{"compound": "zircon-type PaSiO4", "method": "r²SCAN", "hole mass (in the ab plane) [m_e]": 26, "hole mass (along c) [m_e]": 9.6}
{"compound": "NdPS", "space_group": "Pnma, No. 62", "method": "r²SCAN", "volume [Å³/atom]": 22.1}
{"compound": "C16H14O7", "space_group": "P-1, No. 2", "method": "r²SCAN+rVV10", "electron mass (at 6° from a) [m_e]": 10}
{"compound": "MnGa2Al6", "space_group": "P-62m, No. 189", "method": "r²SCAN", "bulk modulus [GPa]": 86}
{"compound": "FeV5(PO4)6", "space_group": "P1, No. 1", "method": "r²SCAN+U", "electrons per atom (filled shells, O 2p)": 5.0, "band centre from the valence band top (filled shells, O 2p) [eV]": -4.72}
{"compound": "E-phase TiNiSi", "method": "r²SCAN", "mean Bader basin volume (Ti) [Å³]": 9.9, "mean Bader basin volume (Ni) [Å³]": 13.3, "mean Bader basin volume (Si) [Å³]": 15.6}
{"compound": "C4H7AsO2S2", "space_group": "Fdd2", "method": "r²SCAN+rVV10", "electron mass (along a) [m_e]": 1.2, "electron mass (along b) [m_e]": 3.8, "electron mass (along c) [m_e]": 4.1}
{"compound": "Nb2Ni2Sn", "space_group": "P4_2/mnm, No. 136", "method": "r²SCAN", "field gradient Vzz (Ni) [×10²¹ V/m²]": -2.52, "field gradient's asymmetry (Ni)": 0.93, "quadrupole coupling size (Ni) [MHz]": 9.87, "highest NQR line (Ni) [MHz]": 5.60, "field gradient Vzz (Sn) [×10²¹ V/m²]": 11.7, "field gradient's asymmetry (Sn)": 0.00}
{"compound": "TaVRh2", "space_group": "P4/mmm", "method": "r²SCAN", "quadrupole coupling size (V) [MHz]": 0.917, "highest NQR line (V) [MHz]": 0.183, "field gradient Vzz (Rh) [×10²¹ V/m²]": 3.18, "field gradient's asymmetry (Rh)": 0.36}
{"compound": "Cs3Tl3VBr8", "space_group": "R-3m", "method": "r²SCAN+U+rVV10", "distance to the next valence band of its spin [eV]": 0.00}
{"compound": "C5H7N9", "space_group": "Pc, No. 7", "method": "r²SCAN+rVV10", "hole mass (along b) [m_e]": 6.8, "hole mass (at 4° from c) [m_e]": 9.2, "hole mass (at 4° from the normal to the bc plane) [m_e]": 48}
{"compound": "Sr(SH)Cl", "space_group": "C2/m", "method": "r²SCAN+rVV10", "mean electron effective mass [m_e]": 0.93}